With r2SCAN meta-GGA, we obtain for CrBON [Pmc21] an rms displacement u_rms of O along [100] at T = 298 K of 0.061 Å, an rms displacement of O along the b axis at 298 K of 0.057 Å, an rms vibrational amplitude of oxygen in the c direction at 298 K of 0.067 Å, an rms displacement u_rms of N along [100] at T = 298 K of 0.058 Å, an rms displacement of N along the b axis at 298 K of 0.054 Å and an rms vibrational amplitude of nitrogen in the c direction at 298 K of 0.058 Å.
Calculations on CaV2O(PO4)2 [Pnma] with r2SCAN+U yield an rms displacement u_rms of P along [100] at T = 298 K of 0.067 Å, an rms displacement of P along the b axis at 298 K of 0.062 Å, an rms vibrational amplitude of phosphorus in the c direction at 298 K of 0.082 Å, an rms displacement u_rms of O along [100] at T = 298 K of 0.093 Å, an rms displacement of O along the b axis at 298 K of 0.089 Å and an rms vibrational amplitude of oxygen in the c direction at 298 K of 0.108 Å.
Calculations on stannite AZTS with r2SCAN meta-GGA yield an rms vibrational amplitude of sulfur in the c direction at 298 K of 0.116 Å and a u_rms,⊥c(S, 298 K) of 0.125 Å.
With r2SCAN meta-GGA, we obtain for Ag2W2O7 (silver pyrotungstate) [P-1] an rms displacement u_rms of O along [100] at T = 298 K of 0.108 Å, an rms displacement of O along the b axis at 298 K of 0.121 Å and an rms vibrational amplitude of oxygen in the c direction at 298 K of 0.107 Å.
Calculations on BaMg2V2O8 [R-3] with r2SCAN meta-GGA yield an rms vibrational amplitude of barium in the c direction at 298 K of 0.101 Å, a u_rms,⊥c(Ba, 298 K) of 0.102 Å, an rms vibrational amplitude of magnesium in the c direction at 298 K of 0.094 Å, a u_rms,⊥c(Mg, 298 K) of 0.073 Å, an rms vibrational amplitude of vanadium in the c direction at 298 K of 0.074 Å and a u_rms,⊥c(V, 298 K) of 0.066 Å.
With r2SCAN meta-GGA, we obtain for SrVO3Cl [Pnma] an rms displacement u_rms of O along [100] at T = 298 K of 0.109 Å, an rms displacement of O along the b axis at 298 K of 0.101 Å, an rms vibrational amplitude of oxygen in the c direction at 298 K of 0.105 Å, an rms displacement u_rms of Cl along [100] at T = 298 K of 0.106 Å, an rms displacement of Cl along the b axis at 298 K of 0.100 Å and an rms vibrational amplitude of chlorine in the c direction at 298 K of 0.131 Å.
With r2SCAN+rVV10, we obtain for Bi2Sn4Se7 [C2/m] an rms displacement u_rms of Se along [100] at T = 298 K of 0.114 Å, an rms displacement of Se along the b axis at 298 K of 0.148 Å and an rms vibrational amplitude of selenium in the c direction at 298 K of 0.117 Å.
With r2SCAN meta-GGA, we obtain for MAX-phase Ti2GaC an rms vibrational amplitude of titanium in the c direction at 298 K of 0.056 Å, a u_rms,⊥c(Ti, 298 K) of 0.055 Å, an rms vibrational amplitude of gallium in the c direction at 298 K of 0.062 Å, a u_rms,⊥c(Ga, 298 K) of 0.104 Å, an rms vibrational amplitude of carbon in the c direction at 298 K of 0.068 Å and a u_rms,⊥c(C, 298 K) of 0.059 Å.
Calculations on perovskite thulium cobaltite with r2SCAN+U yield an rms displacement u_rms of O along [100] at T = 298 K of 0.065 Å, an rms displacement of O along the b axis at 298 K of 0.067 Å and an rms vibrational amplitude of oxygen in the c direction at 298 K of 0.066 Å.
With r2SCAN+U, we obtain for Ni2Si(P2O7)2 [C2/c] an rms displacement u_rms of Ni along [100] at T = 298 K of 0.076 Å, an rms displacement of Ni along the b axis at 298 K of 0.079 Å, an rms vibrational amplitude of nickel in the c direction at 298 K of 0.081 Å, an rms displacement u_rms of Si along [100] at T = 298 K of 0.060 Å, an rms displacement of Si along the b axis at 298 K of 0.072 Å and an rms vibrational amplitude of silicon in the c direction at 298 K of 0.063 Å.
Calculations on LiAgGa2Te4 [I-4] with r2SCAN+rVV10 yield an rms vibrational amplitude of tellurium in the c direction at 298 K of 0.131 Å and a u_rms,⊥c(Te, 298 K) of 0.124 Å.
Calculations on FeVO4 (iron(III) vanadate) [Cmcm] with r2SCAN+U yield an rms displacement u_rms of Fe along [100] at T = 298 K of 0.077 Å, an rms displacement of Fe along the b axis at 298 K of 0.076 Å, an rms vibrational amplitude of iron in the c direction at 298 K of 0.069 Å, an rms displacement u_rms of V along [100] at T = 298 K of 0.060 Å, an rms displacement of V along the b axis at 298 K of 0.065 Å and an rms vibrational amplitude of vanadium in the c direction at 298 K of 0.072 Å.
With r2SCAN+rVV10, we obtain for K5CuPoO2 [P4/mmm] an rms vibrational amplitude of oxygen in the c direction at 298 K of 0.116 Å and a u_rms,⊥c(O, 298 K) of 0.137 Å.
With r2SCAN meta-GGA, we obtain for Lu2TiO5 [Pnma] an rms displacement u_rms of Lu along [100] at T = 298 K of 0.066 Å, an rms displacement of Lu along the b axis at 298 K of 0.060 Å, an rms vibrational amplitude of lutetium in the c direction at 298 K of 0.063 Å, an rms displacement u_rms of Ti along [100] at T = 298 K of 0.057 Å, an rms displacement of Ti along the b axis at 298 K of 0.058 Å and an rms vibrational amplitude of titanium in the c direction at 298 K of 0.059 Å.
With r2SCAN meta-GGA, we obtain for ThCr2Si2-type SrCo2Si2 an rms vibrational amplitude of strontium in the c direction at 298 K of 0.080 Å, a u_rms,⊥c(Sr, 298 K) of 0.079 Å, an rms vibrational amplitude of cobalt in the c direction at 298 K of 0.084 Å, a u_rms,⊥c(Co, 298 K) of 0.063 Å, an rms vibrational amplitude of silicon in the c direction at 298 K of 0.099 Å and a u_rms,⊥c(Si, 298 K) of 0.068 Å.
Calculations on La4N2Se3 [C2/c] with r2SCAN+rVV10 yield an rms displacement u_rms of Se along [100] at T = 298 K of 0.091 Å, an rms displacement of Se along the b axis at 298 K of 0.090 Å and an rms vibrational amplitude of selenium in the c direction at 298 K of 0.109 Å.
Calculations on TlInS2 (thallium indium sulfide) [R-3m] with r2SCAN meta-GGA yield an rms vibrational amplitude of thallium in the c direction at 298 K of 0.194 Å, a u_rms,⊥c(Tl, 298 K) of 0.150 Å, an rms vibrational amplitude of indium in the c direction at 298 K of 0.116 Å, a u_rms,⊥c(In, 298 K) of 0.093 Å, an rms vibrational amplitude of sulfur in the c direction at 298 K of 0.108 Å and a u_rms,⊥c(S, 298 K) of 0.100 Å.
Calculations on (VO)2F4·3H2O [C2/c] with r2SCAN+U+rVV10 yield an rms displacement u_rms of H along [100] at T = 298 K of 0.182 Å, an rms displacement of H along the b axis at 298 K of 0.171 Å, an rms vibrational amplitude of hydrogen in the c direction at 298 K of 0.180 Å, an rms displacement u_rms of F along [100] at T = 298 K of 0.127 Å, an rms displacement of F along the b axis at 298 K of 0.111 Å and an rms vibrational amplitude of fluorine in the c direction at 298 K of 0.114 Å.
Calculations on BaAuO2 [C2/m] with r2SCAN meta-GGA yield an rms displacement u_rms of O along [100] at T = 298 K of 0.098 Å, an rms displacement of O along the b axis at 298 K of 0.111 Å and an rms vibrational amplitude of oxygen in the c direction at 298 K of 0.118 Å.
Calculations on K2Co(SeO4)2·2H2O [P-1] with r2SCAN+U yield an rms displacement u_rms of H along [100] at T = 298 K of 0.178 Å, an rms displacement of H along the b axis at 298 K of 0.207 Å, an rms vibrational amplitude of hydrogen in the c direction at 298 K of 0.178 Å, an rms displacement u_rms of Se along [100] at T = 298 K of 0.092 Å, an rms displacement of Se along the b axis at 298 K of 0.113 Å and an rms vibrational amplitude of selenium in the c direction at 298 K of 0.117 Å.
Calculations on Li3LaY2Se6 [C2/m] with r2SCAN meta-GGA yield an rms displacement u_rms of Li along [100] at T = 298 K of 0.239 Å, an rms displacement of Li along the b axis at 298 K of 0.245 Å, an rms vibrational amplitude of lithium in the c direction at 298 K of 0.204 Å, an rms displacement u_rms of La along [100] at T = 298 K of 0.092 Å, an rms displacement of La along the b axis at 298 K of 0.091 Å and an rms vibrational amplitude of lanthanum in the c direction at 298 K of 0.126 Å.
With r2SCAN+rVV10, we obtain for BaCa2Te3 [P-3m1] an rms vibrational amplitude of barium in the c direction at 298 K of 0.110 Å, a u_rms,⊥c(Ba, 298 K) of 0.105 Å, an rms vibrational amplitude of calcium in the c direction at 298 K of 0.111 Å, a u_rms,⊥c(Ca, 298 K) of 0.112 Å, an rms vibrational amplitude of tellurium in the c direction at 298 K of 0.103 Å and a u_rms,⊥c(Te, 298 K) of 0.104 Å.
Calculations on olivine-type Mg2SiS4 with r2SCAN meta-GGA yield an rms displacement u_rms of S along [100] at T = 298 K of 0.094 Å, an rms displacement of S along the b axis at 298 K of 0.094 Å and an rms vibrational amplitude of sulfur in the c direction at 298 K of 0.085 Å.
Calculations on K2Cu3P4O12F4 [P21/c] with r2SCAN meta-GGA yield an rms displacement u_rms of K along [100] at T = 298 K of 0.124 Å, an rms displacement of K along the b axis at 298 K of 0.141 Å, an rms vibrational amplitude of potassium in the c direction at 298 K of 0.148 Å, an rms displacement u_rms of Cu along [100] at T = 298 K of 0.108 Å, an rms displacement of Cu along the b axis at 298 K of 0.106 Å and an rms vibrational amplitude of copper in the c direction at 298 K of 0.123 Å.
Calculations on GaP3O9 [P21/c] with r2SCAN meta-GGA yield an rms displacement u_rms of Ga along [100] at T = 298 K of 0.071 Å, an rms displacement of Ga along the b axis at 298 K of 0.076 Å, an rms vibrational amplitude of gallium in the c direction at 298 K of 0.073 Å, an rms displacement u_rms of P along [100] at T = 298 K of 0.082 Å, an rms displacement of P along the b axis at 298 K of 0.078 Å and an rms vibrational amplitude of phosphorus in the c direction at 298 K of 0.076 Å.
Calculations on In6IrO12 [R-3] with r2SCAN meta-GGA yield an rms vibrational amplitude of indium in the c direction at 298 K of 0.070 Å, a u_rms,⊥c(In, 298 K) of 0.073 Å, an rms vibrational amplitude of iridium in the c direction at 298 K of 0.056 Å, a u_rms,⊥c(Ir, 298 K) of 0.055 Å, an rms vibrational amplitude of oxygen in the c direction at 298 K of 0.079 Å and a u_rms,⊥c(O, 298 K) of 0.088 Å.
With r2SCAN meta-GGA, we obtain for MgPdF6 [P-31c] an rms vibrational amplitude of magnesium in the c direction at 298 K of 0.082 Å, a u_rms,⊥c(Mg, 298 K) of 0.087 Å, an rms vibrational amplitude of palladium in the c direction at 298 K of 0.068 Å, a u_rms,⊥c(Pd, 298 K) of 0.074 Å, an rms vibrational amplitude of fluorine in the c direction at 298 K of 0.105 Å and a u_rms,⊥c(F, 298 K) of 0.102 Å.
With r2SCAN+U, we obtain for Ca5VO6 [C2/m] an rms displacement u_rms of O along [100] at T = 298 K of 0.075 Å, an rms displacement of O along the b axis at 298 K of 0.075 Å and an rms vibrational amplitude of oxygen in the c direction at 298 K of 0.075 Å.
With r2SCAN+U, we obtain for Ba3Fe2NbO9 [P-3m1] an rms vibrational amplitude of oxygen in the c direction at 298 K of 0.081 Å and a u_rms,⊥c(O, 298 K) of 0.083 Å.
Calculations on KFe(HPO3)2 [P63mc] with r2SCAN+U yield an rms vibrational amplitude of potassium in the c direction at 298 K of 0.136 Å, a u_rms,⊥c(K, 298 K) of 0.141 Å, an rms vibrational amplitude of iron in the c direction at 298 K of 0.110 Å, a u_rms,⊥c(Fe, 298 K) of 0.074 Å, an rms vibrational amplitude of hydrogen in the c direction at 298 K of 0.122 Å and a u_rms,⊥c(H, 298 K) of 0.179 Å.
With r2SCAN+rVV10, we obtain for RbTbSe2 [R-3m] an rms vibrational amplitude of rubidium in the c direction at 298 K of 0.113 Å, a u_rms,⊥c(Rb, 298 K) of 0.133 Å, an rms vibrational amplitude of terbium in the c direction at 298 K of 0.100 Å, a u_rms,⊥c(Tb, 298 K) of 0.089 Å, an rms vibrational amplitude of selenium in the c direction at 298 K of 0.096 Å and a u_rms,⊥c(Se, 298 K) of 0.095 Å.
Calculations on Y2Si2O7 (YDS) [Pnma] with r2SCAN meta-GGA yield an rms displacement u_rms of O along [100] at T = 298 K of 0.085 Å, an rms displacement of O along the b axis at 298 K of 0.083 Å and an rms vibrational amplitude of oxygen in the c direction at 298 K of 0.083 Å.